Simulation summary

formula	symmetry	method	mean distance from the Mg site to its 2 nearest neighbours [Å]
monoclinic Ba2MgO2Cl2	No. 12	DFT (r2SCAN)	1.893
monoclinic Cd2MgSeTe2	No. 5	DFT (r2SCAN)	2.838